Sc5CoNi4 (P4/mmm) | MACE-MPA-0 (machine-learned potential) | elastic constant C44: 41.09 GPa | Poisson's ratio (Hill average): 0.314 | longitudinal speed of sound in a polycrystal: 5.669 km/s | transverse speed of sound in a polycrystal: 2.954 km/s | elastic Debye temperature: 391.8 K
rhombohedral Ga2Al2NP3 (R3m) | SevenNet-0+D3(BJ) (machine-learned potential) | elastic constant C44: 33.60 GPa | Poisson's ratio (Hill average): 0.342 | Vickers hardness (empirical estimate): 4.942 GPa | longitudinal speed of sound in a polycrystal: 6.160 km/s | transverse speed of sound in a polycrystal: 3.017 km/s | elastic Debye temperature: 389.8 K
orthorhombic YbNi2As2 (Fmmm) | MACE-MPA-0 (machine-learned potential) | elastic constant C44: 51.48 GPa | Poisson's ratio (Hill average): 0.310 | longitudinal speed of sound in a polycrystal: 4.236 km/s | transverse speed of sound in a polycrystal: 2.223 km/s | elastic Debye temperature: 292.8 K
tetragonal Ag4TeSe5 (I4/m) | PET-OMat-S (machine-learned potential) | elastic constant C44: 17.00 GPa | Poisson's ratio (Hill average): 0.349 | longitudinal speed of sound in a polycrystal: 3.481 km/s | transverse speed of sound in a polycrystal: 1.674 km/s | elastic Debye temperature: 198.7 K
Au5Ag2Cu (I4/mmm) | EAM (force field) | elastic constant C44: 50.92 GPa | Poisson's ratio (Hill average): 0.386 | longitudinal speed of sound in a polycrystal: 3.438 km/s | transverse speed of sound in a polycrystal: 1.479 km/s | elastic Debye temperature: 196.4 K
hexagonal ZrIrAs (P-6m2) | PET-MAD-S 1.6 (machine-learned potential) | elastic constant C44: 79.32 GPa | Poisson's ratio (Hill average): 0.344 | longitudinal speed of sound in a polycrystal: 4.807 km/s | transverse speed of sound in a polycrystal: 2.344 km/s | elastic Debye temperature: 305.8 K
hexagonal TaFeB4 (P6/mmm) | PET-OMat-S (machine-learned potential) | elastic constant C44: 158.3 GPa | Poisson's ratio (Hill average): 0.221 | longitudinal speed of sound in a polycrystal: 7.333 km/s | transverse speed of sound in a polycrystal: 4.390 km/s | elastic Debye temperature: 719.9 K
tetragonal Ti2NbSb (P4/mmm) | MACE-MPA-0 (machine-learned potential) | elastic constant C44: 56.38 GPa | Poisson's ratio (Hill average): 0.332 | longitudinal speed of sound in a polycrystal: 5.406 km/s | transverse speed of sound in a polycrystal: 2.711 km/s | elastic Debye temperature: 343.4 K
rhombohedral Ta2W5 (R-3m) | EAM (force field) | elastic constant C44: 120.4 GPa | Poisson's ratio (Hill average): 0.297 | longitudinal speed of sound in a polycrystal: 4.858 km/s | transverse speed of sound in a polycrystal: 2.610 km/s | elastic Debye temperature: 341.7 K
Ca5Mg4Y (P4/mmm) | PET-OMat-S (machine-learned potential) | elastic constant C44: 23.02 GPa | Poisson's ratio (Hill average): 0.287 | longitudinal speed of sound in a polycrystal: 4.537 km/s | transverse speed of sound in a polycrystal: 2.480 km/s | elastic Debye temperature: 258.4 K
tetragonal Ta5Ru3 (P4/mmm) | MACE-MPA-0 (machine-learned potential) (remark: doubtful: the cell is unstable against strain in DFT) | elastic constant C44: 85.22 GPa | Poisson's ratio (Hill average): 0.386 | longitudinal speed of sound in a polycrystal: 4.752 km/s | transverse speed of sound in a polycrystal: 2.045 km/s | elastic Debye temperature: 270.6 K
trigonal Rb4AlIn3Bi4H4 (P3m1) | MACE-MPA-0 (machine-learned potential) | elastic constant C44: 10.97 GPa | highest zone-centre vibration of the computed cell: 1473 cm⁻¹ | energy of mixing from RbInBiH and RbAlBiH in the P3m1 structure: 2.814 meV/atom | Poisson's ratio (Hill average): 0.295 | longitudinal speed of sound in a polycrystal: 2.496 km/s | transverse speed of sound in a polycrystal: 1.347 km/s
CoNi3 (R-3m) | MACE-MPA-0 (machine-learned potential) | elastic constant C44: 89.90 GPa | Poisson's ratio (Hill average): 0.295 | longitudinal speed of sound in a polycrystal: 6.260 km/s | transverse speed of sound in a polycrystal: 3.375 km/s | elastic Debye temperature: 505.2 K
rhombohedral Pt3Te8 (R-3) | MACE-MPA-0 (machine-learned potential) | elastic constant C44: 33.28 GPa | Poisson's ratio (Hill average): 0.268 | longitudinal speed of sound in a polycrystal: 2.884 km/s | transverse speed of sound in a polycrystal: 1.624 km/s | elastic Debye temperature: 180.5 K
tetragonal Cu2HgSiS4 (I-42m) | PET-OMAD-S (machine-learned potential) | elastic constant C44: 36.55 GPa | highest zone-centre vibration of the computed cell: 502.5 cm⁻¹ | Poisson's ratio (Hill average): 0.347 | longitudinal speed of sound in a polycrystal: 4.689 km/s | transverse speed of sound in a polycrystal: 2.271 km/s | elastic Debye temperature: 286.1 K
tetragonal CaSiN2 (I-42d) | PET-OMat-S (machine-learned potential) | elastic constant C44: 104.1 GPa | Poisson's ratio (Hill average): 0.285 | longitudinal speed of sound in a polycrystal: 8.304 km/s | transverse speed of sound in a polycrystal: 4.550 km/s | elastic Debye temperature: 654.0 K